Computed values

We ran optB88-vdW//rev-vdW-DF2 on MoOI3* dissociation to MoOI2* + I* on Si/Mo(110) with 14.3 Si atoms/nm² (cell cross-section 1.12 nm^2) (remark: the same calculation in rev-vdW-DF2 missed its lab check on clean surfaces' barriers; the surface itself rearranges) and found that its reverse activation barrier from the separately adsorbed products is 0.35 eV.